rhombohedral Pb$_5$S$_4$Se (#160); DFT (r2SCAN); density: 6.984 g cm⁻³; ⟨d$_{NN}$⟩: 2.730 Å; unit cell dimension a: 5.068 Å; unit-cell edge length c: 39.86 Å; ⟨d$_{NN}$⟩ (Pb site, 4-fold coordination): 2.878 Å
tetragonal NbV$_5$Ir$_2$ (#115); DFT (r2SCAN); density: 10.78 g cm⁻³; ⟨d$_{NN}$⟩: 2.469 Å; unit cell dimension a: 4.822 Å; unit-cell edge length c: 4.850 Å; mean interatomic distance between niobium and its 14 nearest neighbouring atoms: 2.817 Å; mean interatomic distance between vanadium and its 14 nearest neighbouring atoms: 2.806 Å
tetragonal Nb$_2$AlMo (#123); DFT (r2SCAN); density: 7.614 g cm⁻³; ⟨d$_{NN}$⟩: 2.790 Å; unit cell dimension a: 3.328 Å; unit-cell edge length c: 6.079 Å; ⟨d$_{NN}$⟩ (Al site, 8-fold coordination): 2.824 Å
trigonal InAl$_2$As$_2$P (#156); DFT (r2SCAN); density: 4.066 g cm⁻³; ⟨d$_{NN}$⟩: 2.466 Å; unit cell dimension a: 4.060 Å; unit-cell edge length c: 10.00 Å; ⟨d$_{NN}$⟩ (P site, 4-fold coordination): 2.475 Å
IrPtSi2 (Pmn21); DFT (r2SCAN); density: 12.61 g cm⁻³; ⟨d$_{NN}$⟩: 2.399 Å; unit cell dimension a: 3.545 Å; lattice parameter b: 5.446 Å; unit-cell edge length c: 6.049 Å; ⟨d$_{NN}$⟩ (Ir site, 10-fold coordination): 2.652 Å
tetragonal Rh$_2$IrAl$_3$ (#123); DFT (r2SCAN); density: 9.992 g cm⁻³; ⟨d$_{NN}$⟩: 2.580 Å; unit cell dimension a: 2.982 Å; unit-cell edge length c: 8.953 Å; ⟨d$_{NN}$⟩ (Ir site, 8-fold coordination): 2.594 Å
ZrWSe2Te2 (P3m1); r2SCAN+rVV10; density: 7.541 g cm⁻³; ⟨d$_{NN}$⟩: 2.681 Å; unit cell dimension a: 3.664 Å; unit-cell edge length c: 13.03 Å; ⟨d$_{NN}$⟩ (W site, 6-fold coordination): 2.667 Å
orthorhombic In$_2$GaAlP$_4$ (#38); DFT (r2SCAN); density: 4.075 g cm⁻³; ⟨d$_{NN}$⟩: 2.426 Å; unit cell dimension a: 4.011 Å; lattice parameter b: 8.018 Å; unit-cell edge length c: 11.41 Å; ⟨d$_{NN}$⟩ (P site, 4-fold coordination): 2.463 Å
hexagonal HfPtNiGa (#187); DFT (r2SCAN); density: 13.31 g cm⁻³; ⟨d$_{NN}$⟩: 2.564 Å; unit cell dimension a: 4.158 Å; unit-cell edge length c: 8.362 Å; average distance from the Hf site to its first coordination shell: 2.851 Å
rhombohedral MgZn$_3$S$_2$Te$_2$ (#160); DFT (r2SCAN); density: 4.490 g cm⁻³; ⟨d$_{NN}$⟩: 2.458 Å; unit cell dimension a: 4.110 Å; unit-cell edge length c: 40.95 Å; ⟨d$_{NN}$⟩ (Zn site, 4-fold coordination): 2.484 Å
orthorhombic Al$_3$GaSb$_2$Bi$_2$ (#42); DFT (r2SCAN); density: 5.490 g cm⁻³; ⟨d$_{NN}$⟩: 2.697 Å; unit cell dimension a: 8.852 Å; lattice parameter b: 8.853 Å; unit-cell edge length c: 12.54 Å; mean interatomic distance between gallium and its 4 nearest neighbouring atoms: 2.706 Å
tetragonal VNi$_2$Si$_2$ (#127); DFT (r2SCAN); density: 6.489 g cm⁻³; ⟨d$_{NN}$⟩: 2.364 Å; unit cell dimension a: 6.686 Å; unit-cell edge length c: 2.570 Å; ⟨d$_{NN}$⟩ (V site, 14-fold coordination): 2.735 Å
MgCdSn2SbAs3 (Cm); DFT (r2SCAN); density: 5.070 g cm⁻³; ⟨d$_{NN}$⟩: 2.635 Å; unit cell dimension a: 8.626 Å; lattice parameter b: 8.727 Å; unit-cell edge length c: 7.607 Å; conventional unit cell angle β: 124.5 deg
CuHfN2 (I41/amd); DFT (r2SCAN); density: 9.816 g cm⁻³; ⟨d$_{NN}$⟩: 2.128 Å; unit cell dimension a: 4.211 Å; unit-cell edge length c: 10.30 Å; ⟨d$_{NN}$⟩ (Cu site, 6-fold coordination): 2.379 Å
tetragonal La$_2$RhPd (#123); DFT (r2SCAN); density: 8.511 g cm⁻³; ⟨d$_{NN}$⟩: 3.116 Å; unit cell dimension a: 3.627 Å; unit-cell edge length c: 7.226 Å; ⟨d$_{NN}$⟩ (Rh site, 8-fold coordination): 3.094 Å
orthorhombic SiGe$_2$ (#44); DFT (r2SCAN); density: 4.402 g cm⁻³; ⟨d$_{NN}$⟩: 2.408 Å; unit cell dimension a: 3.951 Å; lattice parameter b: 11.85 Å; unit-cell edge length c: 5.587 Å; ⟨d$_{NN}$⟩ (Si site, 4-fold coordination): 2.404 Å
trigonal Sc$_2$Ge (#164); r2SCAN+D3(BJ); density: 3.607 g cm⁻³; ⟨d$_{NN}$⟩: 2.656 Å; unit cell dimension a: 3.798 Å; unit-cell edge length c: 5.988 Å; ⟨d$_{NN}$⟩ (Ge site, 6-fold coordination): 2.656 Å
rhombohedral FrBaF$_3$ (#161); hybrid DFT (HSE06); density: 5.376 g cm⁻³; ⟨d$_{NN}$⟩: 2.676 Å; unit cell dimension a: 7.166 Å; unit-cell edge length c: 17.39 Å; mean interatomic distance between barium and its 6 nearest neighbouring atoms: 2.581 Å
BaRu2S4O2 (C2); DFT (PBEsol); density: 4.675 g cm⁻³; ⟨d$_{NN}$⟩: 2.165 Å; unit cell dimension a: 5.960 Å; lattice parameter b: 9.942 Å; unit-cell edge length c: 6.071 Å; conventional unit cell angle β: 99.28 deg
In3AlN4 (Pm); DFT (r2SCAN); density: 6.268 g cm⁻³; ⟨d$_{NN}$⟩: 2.021 Å; unit cell dimension a: 5.553 Å; lattice parameter b: 3.417 Å; unit-cell edge length c: 5.969 Å; conventional unit cell angle β: 90.23 deg
ScAu5Si (P4/mmm); DFT (r2SCAN); density: 13.89 g cm⁻³; ⟨d$_{NN}$⟩: 2.685 Å; unit cell dimension a: 4.270 Å; unit-cell edge length c: 6.935 Å; average distance from the Au site to its first coordination shell: 2.810 Å
tetragonal ZrIr$_2$Ga (#139); DFT (r2SCAN); density: 14.33 g cm⁻³; ⟨d$_{NN}$⟩: 2.760 Å; mean interatomic distance between zirconium and its 12 nearest neighbouring atoms: 2.830 Å
tetragonal SrTiPt$_2$In (#119); DFT (r2SCAN); density: 9.814 g cm⁻³; ⟨d$_{NN}$⟩: 2.791 Å; unit cell dimension a: 4.291 Å; unit-cell edge length c: 11.77 Å; ⟨d$_{NN}$⟩ (In site, 4-fold coordination): 2.693 Å
cubic Si$_4$C$_3$Ge (#215), (001)-plane biaxial strain: -0.5%; DFT (r2SCAN); density: 3.651 g cm⁻³; ⟨d$_{NN}$⟩: 1.990 Å; shortest C nearest-neighbour distance: 1.960 Å; longest C bond length in the first coordination shell: 1.963 Å; strain perpendicular to the (001) plane: 0.338 %
tetragonal NiPt$_5$Co$_2$ (#139); DFT (r2SCAN); density: 17.12 g cm⁻³; ⟨d$_{NN}$⟩: 2.696 Å; unit cell dimension a: 5.438 Å; unit-cell edge length c: 7.557 Å; mean interatomic distance between nickel and its 12 nearest neighbouring atoms: 2.703 Å; mean interatomic distance between platinum and its 12 nearest neighbouring atoms: 2.703 Å
tetragonal Y$_2$TiNbGe$_2$ (#115); DFT (r2SCAN); density: 6.093 g cm⁻³; ⟨d$_{NN}$⟩: 2.829 Å; unit cell dimension a: 4.023 Å; unit-cell edge length c: 7.812 Å; ⟨d$_{NN}$⟩ (Y site, 5-fold coordination): 3.008 Å
monoclinic AlSiTe$_3$ (#12); r2SCAN+rVV10; density: 4.972 g cm⁻³; ⟨d$_{NN}$⟩: 2.530 Å; unit cell dimension a: 6.855 Å; lattice parameter b: 11.88 Å; unit-cell edge length c: 7.530 Å; conventional unit cell angle β: 107.5 deg
trigonal SrLaAg$_2$Ga$_2$ (#164); DFT (r2SCAN); density: 6.362 g cm⁻³; ⟨d$_{NN}$⟩: 2.902 Å; shortest Sr nearest-neighbour distance: 3.438 Å
orthorhombic chlorosilane (SiH$_3$Cl) (#31); HSE06+D3; density: 1.308 g cm⁻³; ⟨d$_{NN}$⟩: 1.592 Å; unit cell dimension a: 6.502 Å; lattice parameter b: 5.675 Å; unit-cell edge length c: 4.580 Å; average distance from the Cl site to its first coordination shell: 2.060 Å
monoclinic CaMo$_2$O$_5$ (#11); DFT (PBEsol); density: 5.084 g cm⁻³; ⟨d$_{NN}$⟩: 1.939 Å; unit cell dimension a: 5.237 Å; lattice parameter b: 3.306 Å; unit-cell edge length c: 11.77 Å; conventional unit cell angle β: 90.03 deg
trigonal B$_6$SbP$_5$ (#157); DFT (r2SCAN); density: 3.757 g cm⁻³; ⟨d$_{NN}$⟩: 1.986 Å; unit cell dimension a: 5.667 Å; unit-cell edge length c: 5.427 Å; mean interatomic distance between phosphorus and its 4 nearest neighbouring atoms: 1.979 Å; mean interatomic distance between antimony and its 4 nearest neighbouring atoms: 2.216 Å
cubic Ir$_2$TiGa (#225); DFT (r2SCAN); density: 14.47 g cm⁻³; ⟨d$_{NN}$⟩: 2.654 Å; unit cell dimension a: 6.130 Å; ⟨d$_{NN}$⟩ (Ti site, 8-fold coordination): 2.654 Å